[N12] IrPd₃As₈ (R3̄, rhombohedral), Sb at the As position (SbAs) (next to 1 As and 3 Pd), 1 in 16 (remark: doubtful: it includes the strain energy of another functional's geometry): energy of substitution = 0.10 eV
[DFT-LDA] WMo₂S₃Se₃ (P3m1, trigonal), Ta at the Mo position (TaMo) (next to 3 S and 3 Se), 1 in 8 (remark: doubtful: it includes the strain energy of another functional's geometry): energy of substitution = -0.38 eV
[DFT (PBEsol)] Zn₇S₄Te₃ (R3m, rhombohedral), I at the Te position (ITe) (site 1 of 3), 1 in 9 (remark: doubtful: it relaxed to a cell whose proportions differ from the given one's by over 8%): energy of substitution = 0.89 eV
[HSE06 hybrid DFT] TiRuRhAl (F4̄3m, cubic), Zn at the Al position (ZnAl), 1 in 8: energy of substitution = 1.87 eV